First-principles data

wurtzite GaN (space group #186), F_i–O_N complex, charge 0, Cs symmetry, local vibrational mode: the 3rd highest of 5, mainly a stretch of Ga-F, in a phonon gap by DFT (r2SCAN) → fraction of the mode's kinetic energy localized on the defect's F atom 0.63, squared amplitude of the normalized mass-weighted eigenvector on a Ga atom 1.91 Å from the defect F 0.07, fraction of the mode's kinetic energy localized on the defect's O atom 0.04, mode kinetic energy fraction on N at 2.35 Å from the defect F atom (higher value of 2 such neighbors) 0.03, fractional contribution to the mode's kinetic energy from the smaller contributor of 2 nitrogen atoms 2.35 Å from the defect's fluorine 0.03, polar angle θ of the displacement relative to c (defect F) 54 deg